Computed values

crystal & symmetry & method & result \\
\hline
potassium bismuth copper sulfide (KBi₂CuS₄) & C2/m & DD-r²SCANH with spin-orbit coupling & energy by which the lowest direct gap exceeds the band gap with the DD-r2SCANH functional 0.22 eV \\
Y4SiAs2Br & I4/mmm & PBEsol with the coupling to phonons & Sommerfeld coefficient 5.37 mJ/(mol K²) \\
Hf2 O6 Si1 & Imm2 & r2SCAN & formation energy -3.28 eV per atom \\
Cs2 O3 P1 & C2/m & r2SCAN & density 4.09 g/cc; energy relative to the most stable decomposition products 55 meV atom⁻¹; atomisation energy per atom 4.46 eV per atom \\